BaMg2BiSb [Pnma] by r2SCAN → compression modulus 37 GPa